Q: What does PET-OMat-S (machine-learned potential) give for BaSn2Te3 in P-3m1?
A: The lowest zone-center optical phonon frequency (negative if imaginary) is 21.23 cm^-1.

Q: What does HISS give for tetragonal CsI₂F in P4/mmm?
A: The reciprocal of the direction-averaged inverse hole effective mass is 1.341 m₀.

Q: What does HSE give for B substituting for Si (BSi) in orthorhombic ordered Si₀.₅Ge₀.₂₅Sn₀.₂₅ in Fmm2 (1 out of 16)?
A: The theoretical ε(lowest unoccupied) − ε(highest occupied) is 0.000 eV and the theoretical maximum gap around the Fermi energy is 0.282 eV.

Task: estimate the LDA result for the (10-10) surface of Ti2AlN in P63/mmc (5.1 Å film).
Answer: theoretical bandgap energy 0.00 eV
Measurements on bulk Ti2AlN (MAX phase, P63/mmc) find a band gap of 0 eV (a metal, no gap).

Task: estimate the GGA-PBEsol result for the monoclinic Sc₂VC₂(010) surface in C2/c (9.7 Å thick).
Answer: theoretical bandgap energy 0.00 eV

Task: estimate the GGA-PBEsol result for rhombohedral CuGeAsSe in R3m.
Answer: heat of formation -0.13 eV per atom

Q: What does GGA-PBEsol give for the cubic Ni₆Zn₂C(111) surface in Fm3̄m (16.6 Å thick)?
A: The work function is 5.28 eV.

Task: estimate the r²SCAN result for a neutral Mn vacancy (VMn) (site 1 of 3) in monoclinic Mn₄CrO₈ in C2/m (26-atom supercell) (remark: not the ground state).
Answer: DOS near EF (about ±0.4 eV) 0.106 states/eV per atom, spin polarisation near the Fermi level 97.73 %, total magnetic moment per cell 29 μB and maximum local spin moment 4.129 μB

Task: estimate the HSE result for the cubic YFeF₆(001) surface in Fm3̄m (12.3 Å thick).
Answer: total magnetic moment per atom 0.62 μB per atom

Task: estimate the MS-PBEl result for monoclinic Ag₂Cu₄AsPS₈ in Pm.
Answer: reciprocal of the direction-averaged inverse hole effective mass 0.827 m₀

Q: What does GGA-PBEsol give for tetragonal CoPt₂Al in P4/mmm?
A: The DOS near EF (about ±0.4 eV) is 1.052 states/eV per atom, the spin polarisation near the Fermi level is -56.86 % and the maximum local spin moment is 1.526 μB.

Q: What does HSE12s give for Cs5CuAs2 in R-3m?
A: The conduction-band effective mass is 0.22 m₀.